Simulation summary

r2SCAN run on orthorhombic MnNi5Cu6 (Immm, No. 71) (remark: doubtful) finished: formation energy = 0.03 eV per atom
LDA run on La2GaTe (R-3m) (remark: doubtful: it includes the strain energy of another functional's geometry) finished: formation energy = -0.95 eV per atom
HSE06 run on trigonal W4Nb5 (P-3m1, No. 164) finished: formation energy = -0.04 eV per atom
HSE06 run on SrMnAl6 (P4/mmm) (remark: doubtful) finished: formation energy = -0.09 eV per atom
BLYP run on TiNbRu3Al3 (Pmm2) (remark: doubtful: it includes the strain energy of another functional's geometry) finished: formation energy = -0.38 eV per atom
vdW-DF-cx run on trigonal TiW3Si2C6 (P3m1, No. 156) (remark: doubtful: it includes the strain energy of another functional's geometry) finished: formation energy = 0.24 eV per atom
PBEsol run on Al3Co (Immm) finished: formation energy = -0.30 eV per atom [expt.: Al3Co (phase not stated): formation enthalpy -36.4 kcal/mol, or -0.395 eV/atom (298 K)]
r2SCAN run on orthorhombic Pd5AuIn4 (Immm, No. 71) finished: formation energy = -0.42 eV per atom
GAM run on monoclinic GaInO3 (P2/m, No. 10) finished: formation energy = -1.40 eV per atom
MS-B86bl run on Mg3HfRh8 (P3m1) (remark: doubtful: it includes the strain energy of another functional's geometry) finished: formation energy = -0.41 eV per atom
SCAN run on hexagonal MgNi2Al (P6_3/mmc, No. 194) finished: formation energy = -0.38 eV per atom
PET-OMat-S (machine-learned potential) run on orthorhombic MnAl2Ge (Cmcm, No. 63) finished: formation energy = -0.16 eV per atom
PET-OMat-S (machine-learned potential) run on rhombohedral MnZn4Sn (R3m, No. 160) (remark: doubtful) finished: formation energy = 0.15 eV per atom
PBEsol run on BaHgCu2P2 (P-3m1) finished: formation energy = -0.32 eV per atom
PBEsol run on trigonal Ru3Ag2Ni7 (P3m1, No. 156) finished: formation energy = 0.18 eV per atom
LDA run on hexagonal W3VSe8 (P-6m2, No. 187) (remark: doubtful: it includes the strain energy of another functional's geometry) finished: formation energy = -0.62 eV per atom